Q: What does DFT (PBEsol) give for Mo6W (Fmmm) ((001) biaxial strain, ε = +2.25%)?
A: The atomic volume is 15.8 Å³/atom.

Task: estimate the HSE06 hybrid DFT result for a 2D sheet of Pt3SSe5 (remark: doubtful).
Answer: E_vac − E_VBM 6.46 eV

Task: estimate the r2SCAN meta-GGA result for Ru2N (P4_2/mnm).
Answer: calculated density 10.36 g/cm^3, mean nearest-neighbor separation 1.969 angstrom, lattice constant a 4.970 angstrom, cell length c 2.803 angstrom and mean bond length between the Ru site and its 3 nearest neighbours 2.047 angstrom

Q: What does PBE+U give for CrRb2CsO3 (P2_13)?
A: The largest atomic spin magnetic moment is 2.840 μ_B.

Q: What does DFT (PBE) give for Zn3CuO4 (Amm2)?
A: The magnetic moment per atom is 0.12 μB per atom.

Q: What does PET-OMat-S (machine-learned potential) give for AlGa6Sb7 (R3m)?
A: The atomic volume is 30.1 Å³/atom.

Task: estimate the MACE-MPA-0+D3(BJ) (machine-learned potential) result for ordered Cd0.5Zn0.5Ga2O4 (F-43m).
Answer: atomic volume 11.1 Å³/atom

Task: estimate the AM05 result for Al3PAs2 (P3m1).
Answer: direction-averaged hole mass mh (harmonic mean) 0.312 m_0